Simulation summary

Task: estimate the r²SCAN result for lanthanum yttrium scandium antimonide (La3YSc4Sb4) [I4mm, no. 107] ([001]–[100] shear strain: +1.8%).
Answer: average nearest-neighbour interatomic distance 3.119 Å, minimum first-shell coordination distance d_min of Sc 3.043 Å and maximum first-shell bond length around scandium 3.167 Å

Q: What does r²SCAN give for intermetallic Pt7Ag [Fm-3m, no. 225] (fixed Pt7Ni cell)?
A: The average nearest-neighbour interatomic distance is 2.759 Å and the mean Ag-site bond distance (CN = 12) is 2.759 Å.

Q: What does r²SCAN give for intermetallic TiRh2In [Fm-3m, no. 225] (fixed MgRh2In cell)?
A: The average nearest-neighbour interatomic distance is 2.725 Å and the mean Ti-site bond distance (CN = 8) is 2.725 Å.

Task: estimate the r²SCAN result for intermetallic InNi2Sn [P4/mmm, no. 123] (fixed PdNi2Sn cell).
Answer: average nearest-neighbour interatomic distance 2.674 Å and mean In-site bond distance (CN = 12) 2.690 Å